{"compound": "K3CaZn2F9", "space_group": "No. 164", "method": "r²SCAN", "mean Bader basin volume V_Bader of K [Å3]": 18.9, "mean Bader basin volume V_Bader of Ca [Å3]": 10.9, "mean Bader basin volume V_Bader of Zn [Å3]": 8.4, "mean Bader basin volume V_Bader of F [Å3]": 14.7}
{"compound": "Nb2V3W6", "space_group": "No. 12", "method": "r²SCAN", "mean Bader basin volume V_Bader of Nb [Å3]": 15.6, "mean Bader basin volume V_Bader of V [Å3]": 11.2, "mean Bader basin volume V_Bader of W [Å3]": 17.7}
{"compound": "La6BiSb3As2", "space_group": "No. 12", "method": "r2SCAN+rVV10", "mean Bader basin volume V_Bader of La [Å3]": 24.1, "mean Bader basin volume V_Bader of Bi [Å3]": 44.5, "mean Bader basin volume V_Bader of Sb [Å3]": 44.3, "mean Bader basin volume V_Bader of As [Å3]": 38.2}
{"compound": "Mn7(HPO4)4(PO4)2", "space_group": "P-1", "method": "r2SCAN+U", "mean Bader basin volume V_Bader of Mn [Å3]": 10.5, "mean Bader basin volume V_Bader of H [Å3]": 1.2, "mean Bader basin volume V_Bader of P [Å3]": 2.8, "mean Bader basin volume V_Bader of O [Å3]": 14.8}
{"compound": "USb2", "space_group": "No. 129", "method": "r2SCAN+rVV10", "mean Bader basin volume V_Bader of U [Å3]": 22.4, "mean Bader basin volume V_Bader of Sb [Å3]": 29.9}
{"compound": "Rb2U3O8(IO3)4", "space_group": "No. 2", "method": "r²SCAN", "mean Bader basin volume V_Bader of Rb [Å3]": 25.7, "mean Bader basin volume V_Bader of U [Å3]": 14.5, "mean Bader basin volume V_Bader of I [Å3]": 17.6, "mean Bader basin volume V_Bader of O [Å3]": 16.1}
{"compound": "NaBa4Re3O12", "space_group": "Im-3m", "method": "r²SCAN", "mean Bader basin volume V_Bader of Na [Å3]": 6.6, "mean Bader basin volume V_Bader of Ba [Å3]": 21.3, "mean Bader basin volume V_Bader of Re [Å3]": 10.2, "mean Bader basin volume V_Bader of O [Å3]": 12.3}
{"compound": "C11H14N2O6S", "space_group": "P21", "method": "r2SCAN+rVV10", "mean Bader basin volume V_Bader of C [Å3]": 9.0, "mean Bader basin volume V_Bader of H [Å3]": 5.2, "mean Bader basin volume V_Bader of O [Å3]": 17.2, "mean Bader basin volume V_Bader of N [Å3]": 14.9, "mean Bader basin volume V_Bader of S [Å3]": 5.5}
{"compound": "Ca5Cu2Au", "space_group": "I4/mcm", "method": "r²SCAN", "mean Bader basin volume V_Bader of Ca [Å3]": 17.2, "mean Bader basin volume V_Bader of Cu [Å3]": 35.3, "mean Bader basin volume V_Bader of Au [Å3]": 56.9}
{"compound": "MgRu2O6", "space_group": "No. 162", "method": "r²SCAN", "mean Bader basin volume V_Bader of Mg [Å3]": 5.0, "mean Bader basin volume V_Bader of Ru [Å3]": 9.7, "mean Bader basin volume V_Bader of O [Å3]": 12.3}
{"compound": "NiGa2GeO6", "space_group": "No. 15", "method": "r2SCAN+U", "mean Bader basin volume V_Bader of Ni [Å3]": 8.7, "mean Bader basin volume V_Bader of Ga [Å3]": 8.5, "mean Bader basin volume V_Bader of Ge [Å3]": 6.1, "mean Bader basin volume V_Bader of O [Å3]": 12.0}
{"compound": "Y4Pt3Zn", "space_group": "No. 44", "method": "r²SCAN", "mean Bader basin volume V_Bader of Y [Å3]": 16.1, "mean Bader basin volume V_Bader of Pt [Å3]": 30.5, "mean Bader basin volume V_Bader of Zn [Å3]": 24.9}
{"compound": "MoP2O7", "space_group": "No. 14", "method": "r2SCAN+U", "mean Bader basin volume V_Bader of Mo [Å3]": 10.6, "mean Bader basin volume V_Bader of P [Å3]": 2.8, "mean Bader basin volume V_Bader of O [Å3]": 16.1}
{"compound": "Rb2Na2PaSe4", "space_group": "No. 12", "method": "r2SCAN+rVV10", "mean Bader basin volume V_Bader of Rb [Å3]": 30.4, "mean Bader basin volume V_Bader of Na [Å3]": 9.4, "mean Bader basin volume V_Bader of Pa [Å3]": 22.4, "mean Bader basin volume V_Bader of Se [Å3]": 42.8}
{"compound": "CaTi(SO4)3", "space_group": "No. 161", "method": "r²SCAN", "mean Bader basin volume V_Bader of Ca [Å3]": 12.5, "mean Bader basin volume V_Bader of Ti [Å3]": 7.0, "mean Bader basin volume V_Bader of S [Å3]": 3.4, "mean Bader basin volume V_Bader of O [Å3]": 16.1}
{"compound": "VCo3In2", "space_group": "No. 123", "method": "r²SCAN", "mean Bader basin volume V_Bader of V [Å3]": 10.1, "mean Bader basin volume V_Bader of Co [Å3]": 13.8, "mean Bader basin volume V_Bader of In [Å3]": 16.4}
{"compound": "Yb3CoSn6", "space_group": "Cmcm", "method": "r²SCAN", "mean Bader basin volume V_Bader of Yb [Å3]": 17.6, "mean Bader basin volume V_Bader of Co [Å3]": 16.2, "mean Bader basin volume V_Bader of Sn [Å3]": 28.9}
{"compound": "Ba2La2Si4O13", "space_group": "No. 2", "method": "r²SCAN", "mean Bader basin volume V_Bader of Ba [Å3]": 23.9, "mean Bader basin volume V_Bader of La [Å3]": 18.1, "mean Bader basin volume V_Bader of Si [Å3]": 2.8, "mean Bader basin volume V_Bader of O [Å3]": 15.5}
{"compound": "Ce2ZrTiN5", "space_group": "Cmc21", "method": "r²SCAN", "mean Bader basin volume V_Bader of Ce [Å3]": 16.5, "mean Bader basin volume V_Bader of Zr [Å3]": 10.8, "mean Bader basin volume V_Bader of Ti [Å3]": 8.0, "mean Bader basin volume V_Bader of N [Å3]": 13.5}
{"compound": "Zn2Fe7O12", "space_group": "No. 141", "method": "r2SCAN+U", "mean Bader basin volume V_Bader of Zn [Å3]": 10.8, "mean Bader basin volume V_Bader of Fe [Å3]": 8.1, "mean Bader basin volume V_Bader of O [Å3]": 12.5}
{"compound": "Zr4WC5", "space_group": "No. 166", "method": "r²SCAN", "mean Bader basin volume V_Bader of Zr [Å3]": 11.3, "mean Bader basin volume V_Bader of W [Å3]": 12.3, "mean Bader basin volume V_Bader of C [Å3]": 13.4}
{"compound": "Sc4Mo2Al3C3", "space_group": "No. 15", "method": "r²SCAN", "mean Bader basin volume V_Bader of Sc [Å3]": 10.6, "mean Bader basin volume V_Bader of Mo [Å3]": 16.8, "mean Bader basin volume V_Bader of Al [Å3]": 23.4, "mean Bader basin volume V_Bader of C [Å3]": 13.3}
{"compound": "C12H12F6N4Si", "space_group": "P-1", "method": "r2SCAN+rVV10", "mean Bader basin volume V_Bader of Si [Å3]": 2.3, "mean Bader basin volume V_Bader of C [Å3]": 9.8, "mean Bader basin volume V_Bader of N [Å3]": 12.1, "mean Bader basin volume V_Bader of H [Å3]": 4.5, "mean Bader basin volume V_Bader of F [Å3]": 14.7}
{"compound": "Fr3MnH5", "space_group": "I4/mcm", "method": "r2SCAN+rVV10", "mean Bader basin volume V_Bader of Fr [Å3]": 42.5, "mean Bader basin volume V_Bader of Mn [Å3]": 17.6, "mean Bader basin volume V_Bader of H [Å3]": 15.0}
{"compound": "KLiFe2I8", "space_group": "No. 12", "method": "r2SCAN+U+rVV10", "mean Bader basin volume V_Bader of K [Å3]": 24.3, "mean Bader basin volume V_Bader of Li [Å3]": 4.2, "mean Bader basin volume V_Bader of Fe [Å3]": 14.2, "mean Bader basin volume V_Bader of I [Å3]": 51.1}
{"compound": "SrPdCuSb2", "space_group": "No. 129", "method": "r²SCAN", "mean Bader basin volume V_Bader of Sr [Å3]": 19.6, "mean Bader basin volume V_Bader of Pd [Å3]": 22.9, "mean Bader basin volume V_Bader of Cu [Å3]": 16.9, "mean Bader basin volume V_Bader of Sb [Å3]": 27.8}
{"compound": "Ca2BiCrO6", "space_group": "Cmc21", "method": "r2SCAN+U", "mean Bader basin volume V_Bader of Ca [Å3]": 12.1, "mean Bader basin volume V_Bader of Bi [Å3]": 19.9, "mean Bader basin volume V_Bader of Cr [Å3]": 7.9, "mean Bader basin volume V_Bader of O [Å3]": 15.6}
{"compound": "Eu2PdSi3", "space_group": "P6/mmm", "method": "r²SCAN", "mean Bader basin volume V_Bader of Eu [Å3]": 19.5, "mean Bader basin volume V_Bader of Pd [Å3]": 24.2, "mean Bader basin volume V_Bader of Si [Å3]": 21.7}
{"compound": "Mg14HfNb", "space_group": "No. 38", "method": "r²SCAN", "mean Bader basin volume V_Bader of Mg [Å3]": 15.0, "mean Bader basin volume V_Bader of Hf [Å3]": 58.8, "mean Bader basin volume V_Bader of Nb [Å3]": 63.4}
{"compound": "La2Pt4GaSn3", "space_group": "No. 115", "method": "r²SCAN", "mean Bader basin volume V_Bader of La [Å3]": 22.6, "mean Bader basin volume V_Bader of Pt [Å3]": 25.3, "mean Bader basin volume V_Bader of Ga [Å3]": 15.6, "mean Bader basin volume V_Bader of Sn [Å3]": 19.3}
{"compound": "Nb2Ru3Pt3", "space_group": "No. 47", "method": "r²SCAN", "mean Bader basin volume V_Bader of Nb [Å3]": 11.7, "mean Bader basin volume V_Bader of Ru [Å3]": 14.8, "mean Bader basin volume V_Bader of Pt [Å3]": 17.2}
{"compound": "C18H18N2", "space_group": "No. 2", "method": "r2SCAN+rVV10", "mean Bader basin volume V_Bader of C [Å3]": 11.0, "mean Bader basin volume V_Bader of H [Å3]": 6.2, "mean Bader basin volume V_Bader of N [Å3]": 16.5}